LaPaTe4 (R-3m, no. 166) was studied in HSE06, on the structure from r²SCANh, where its high-frequency dielectric constant (HSE06) equals 11.50.
Mg3SeS2 (P-3m1, no. 164) was studied in DFT-HSE06, where its net magnetization equals 0.00 μB per atom.
MgHg3S4 (I-42m) was studied in DFT-HSE06, where its calculated bandgap energy equals 1.37 eV.
Within DFT-r2SCAN, the (11-20) surface of TbPt2Cu3 (P6/mmm, no. 191) is found to have a γ_surf of 1.66 J m⁻².
Within DFT-PBEsol, Tm6Ni2Sn (Immm, no. 71) is found to have a formation energy from the elements of -0.45 eV per atom.
Within r²SCAN, from the Fermi surface, Zr3Au2Al (Fd-3m, no. 227) is found to have a ⟨ωp⟩ of 1.84 eV.
Within Boltzmann equation in PET-OMat, on a structure that the potential relaxed and DFT didn't, NiSnCl6 (P-31c, no. 163) (temperature: 300) is found to have a phonon ⟨Γ/ω⟩ at 300 K (MLIP, BTE) of 2.36 %, an off-diagonal share of the lattice thermal conductivity at 300 K in an MLIP-based BTE calculation of 2.96 %, a relative weight of the four-phonon channel in the scattering of phonons that carry heat, from MLIP-based Boltzmann transport at 300 K of 6.6 % and a MLIP-BTE mean free path Λ50 at 50% thermal conductivity accumulation at 300 K of 43.0 nm.
Cu2SiTe2S (Cmc21, no. 36) was studied in DFT-r2SCAN, where its calculated bandgap energy equals 0.45 eV.
KLiZnO2 (C2/m, no. 12) was studied in DD-r²SCANH with spin-orbit coupling, where its calculated bandgap energy equals 5.58 eV.
Within Meep, on r²SCAN+U with the gap of HSE06, Na2CuGaO4 (P2/m, no. 10) is found to have a wire-grid polarisation extinction ratio for 365 nm light of 16.8 dB and a wire grid polarizer transmission (365 nm) of 70 %.
Mg4ZnSe5 (Cmc21, no. 36) was studied in DFT-HSE06, where its calculated bandgap energy equals 3.43 eV.
RbPd3O6 (C2/m, no. 12) was studied in DFT-r2SCAN, where its net magnetization equals 0.00 μB per atom.
Within r²SCAN+rVV10, BaSe2S (P21) is found to have a crystallographic density Dx of 5.07 g/cm^3, a decomposition energy (negative if stable) of 1 meV per atom and a crystal binding energy relative to isolated atoms of 3.96 eV per atom.
Within HSE06, of the electrons alone, at long wavelengths, BaCaZr2O6 (I4mm, no. 107) is found to have a linear birefringence of 0.013 and an index of refraction of 1.997.
Within DFT-r2SCAN, Ni4Au2Si7 (C2/m) is found to have a cell volume per atom of 13.8 A^3/atom.
Within r²SCAN+rVV10, NaSi2N3 (Cmc21, no. 36) is found to have a shear modulus μ of 125 GPa and a modulus of elasticity in tension of 310 GPa.
Within DFT-r2SCAN, the (110) surface of SrPtSn3 (I4mm, no. 107) is found to have a γ_surf of 0.68 J m⁻².
RbGd2CuSe4 (Cmcm, no. 63) was studied in Meep, on r²SCAN with the gap of HSE06, where its wire-grid polarisation extinction ratio for 365 nm light equals 9.1 dB and its wire grid polarizer transmission (365 nm) equals 82 %.
Within DFT-r2SCAN, YNbN2 (P63/mmc, no. 194) is found to have a formation energy from the elements of -1.65 eV per atom.
When Au2O3 (Fdd2) is measured, the formation enthalpy is -12.98 kJ/mol (298 K). Au2O3 (Fdd2, no. 43) (NM calculation) was studied in r²SCAN0, where its formation energy from the elements equals 0.01 eV per atom.
Within DFT-r2SCAN, Zr2Ir3In2 (R3m) is found to have a shear modulus μ of 58 GPa and a modulus of elasticity in tension of 157 GPa.
SrCdZn2O4 (I-42m) was studied in DFT-r2SCAN, where its cell volume per atom equals 14.8 A^3/atom.
Mo3Al2GeSi3 (C2, no. 5) was studied in r²SCAN+rVV10, where its bulk modulus B0 equals 197 GPa.
Bi12RuO20 (I23, no. 197) was studied in DFT-HSE06, where its calculated bandgap energy equals 2.08 eV.
Within DFT-r2SCAN, BeInGaSe4 (I-4, no. 82) is found to have a formation energy from the elements of -0.77 eV per atom.
PrSeBr (P21/c, no. 14) was studied in r²SCAN+rVV10, where its crystallographic density Dx equals 5.33 g/cm^3 and its decomposition energy (negative if stable) equals 20 meV per atom.
zinc-blende CoO (F-43m, no. 216) was studied in harmonic phonons (r²SCAN, with PBEsol+U's Born charges), where its high-to-low edge ratio of the lowest-lying vibrational band gap at the r2SCAN level (1 if no gap opens) equals 1.62 and its volumetric heat capacity at 298 K in the harmonic approximation (r2SCAN) equals 2.903 MJ/(m³·K).
Within DD-RSH-CAM with spin-orbit coupling, SNAS (Sr3Al3NbSi2O14) is found to have a calculated DD-RSH-CAM Eg(min. direct) − Eg(fundamental) of 0.05 eV.
zinc-blende CdSe (F-43m) (temperature: 600, phases: crystal) was studied in r²SCAN+rVV10, where its AIMD crystal volume at 600 K equals 28.62 A^3/atom.
Within DFT-r2SCAN, SrC2O2N2 (R3c) is found to have a formation energy from the elements of -1.37 eV per atom.
Within Boltzmann equation in the hybrid HSE06, CaGaON (Pca21, no. 29) (temperature: 300) is found to have an orientationally averaged κph at T = 300 K from the BTE with HSE06 force constants of 8.93 W/(m·K), a LTC in the most thermally resistive direction at 300 K from the phonon Boltzmann equation at the HSE06 level of 7.15 W/(m·K), a ratio of largest to smallest principal lattice thermal conductivity at 300 K from the phonon Boltzmann equation at the HSE06 level of 1.49, an average phonon broadening relative to mode frequency at 300 K from the BTE with the HSE06 hybrid functional of 2.02 % and a relative weight of the Wigner coherence term in κ_lat at 300 K (BTE with the HSE06 hybrid functional) of 6.57 %.
Within r²SCAN+rVV10, CdAlSbSe (R3m, no. 160) is found to have a phononic thermal conductivity κph parallel to the crystallographic a axis at 300 K from the BTE at the r2SCAN level of 9.31 W/(m·K), a BTE-calculated b-direction phonon thermal conductivity κph at 300 K in r2SCAN of 9.31 W/(m·K), a c-axis κ_lat at 300 K from first-principles Boltzmann transport (r²SCAN) of 7.62 W/(m·K), a MFP below which phonons contribute 50% of κ_lat at 300 K (r²SCAN, BTE) of 71.3 nm, a κL (avg., isotopically pure, 300 K, r2SCAN-BTE) of 8.93 W/(m·K) and a τ_4ph⁻¹/τ_tot⁻¹ for heat-carrying modes (r2SCAN-BTE, T = 300 K) of 20.2 %.